Q: What does PBEsol ΔSCF on r2SCAN geometries give for a Ti atom (bonded to 1 O at 1.96 Å and 5 N at 2.07 to 2.16 Å; 2.0 Å from the defect's centre; in the electrode's outer plane) at an O vacancy (2.0 Å into the monoclinic HfO2(010) from the electrode's outer plane) in a stack of MIM structure with a monoclinic HfO2(010) dielectric, TiN(001) electrodes and 3.7 × 10¹⁴ cm⁻² of excess O (remark: atoms' shifts narrowly missed their lab check; one small model of the interface; includes a wider rearrangement of the stack; atoms move off their sites; the defect has rebonded away from its first site)?
A: The Ti 2p3/2 binding energy relative to the Fermi level, calibrated to one measured line is 455.88 eV, the Ti 2p BE shift vs. the mean BE inside the defect-free electrode is 0.45 eV, the initial-state component of the Ti 2p binding-energy shift, referenced to the average peak position inside the electrode in the defect-free structure is 0.41 eV and the screening contribution to the Ti 2p binding-energy shift, referenced to the average inside the electrode of the defect-free stack is 0.04 eV.

Task: estimate the r2SCAN+rVV10 result for Pca2_1 Hf0.5Zr0.5O2:(Y,Gd) with 3.12% Y and 3.12% Gd on the cation sublattice and 1.56% charge-compensating V_O on the O sublattice (stress-free, one quasi-random Hf15Zr15YGdO63 cell) (remark: not checked against measurements).
Answer: lattice parameter a 5.266 Å, b-axis lattice constant 5.055 Å and c lattice parameter 5.092 Å

Task: estimate the PBEsol on rescaled r2SCAN geometries result for interstitial oxygen (O_i) in TiSi (titanium monosilicide) in Pnma (most stable site, O taken from H2O with release of H2) (remark: not checked against measurements).
Answer: energy of solution ΔE_sol (ZPE not included) 1.26 eV and ΔE_sol (with r2SCAN ZPE correction) 1.04 eV

Q: What does harmonic transition-state theory on RPBE//rev-vdW-DF2 give for the reaction Al(N(CH3)2)2(EtCp)* → Al(N(CH3)2)(EtCp)* + N(CH3)2* on Al/Ni-terminated NiAl(110)?
A: The log10(k1/s⁻¹), forward step, T = 200 °C is 7.6, the log10(k1/s⁻¹), forward step, T = 300 °C is 8.6, the log10(k1/s⁻¹), forward step, T = 400 °C is 9.3, the log10 of the reverse rate coefficient in s⁻¹ per surface site at 300 °C, for unit coverages of the reacting species is 6.3 and the common logarithm of the reaction probability per molecule striking the surface from the gas at 300 °C is -10.5.

Task: estimate the r2SCAN+rVV10 result for bis(cyclopentadienyl)ruthenium adsorbed on a full inhibitor layer of trimethoxy(propyl)silane (bound by Si(nPr)(OMe)3 → SiC5H13O2* + CH3O*; 1.7 per nm²) on clean (100) surface of TiN (1.78 nm² cell) (remark: not checked against measurements).
Answer: molecular adsorption energy (negative if bound) -0.49 eV

Q: What does PBE0-D3(BJ) give for the gas-phase reaction GaMe2(OiPr) → GaMe2(OH) + propene (remark: not checked against measurements)?
A: The reaction enthalpy change, ΔH_rxn (298 K) is 66.8 kJ mol⁻¹ and the reaction entropy at a temperature of 298 K and a pressure of 1 bar is 177 J/(mol K).

Task: estimate the HSE06 result for hcp strontium in P63/mmc (r2SCAN structure).
Answer: (ρ₀λ)_a, constant mean free path 35.5 ×10⁻¹⁶ Ω m², product of bulk resistivity and electron mean free path for current along c, with constant mean free path 19.6 ×10⁻¹⁶ Ω m² and resistivity-mean free path product ρλ in the constant-λ approximation (from the orientationally averaged conductivity) 27.9 ×10⁻¹⁶ Ω m²

Task: estimate the r2SCAN with semicore states result for an O atom (bonded to 3 In and 2 Zn at 2.01 to 2.53 Å) in a-In–Ga–Zn–O with cation ratio In:Ga:Zn = 3:1:2 (defect-free, quenched sample 6) (remark: such values missed their lab check; a learned potential made the glass; the sign means little, as η is near 1).
Answer: C_Q (e²qQ/h) of ¹⁷O -2.37 MHz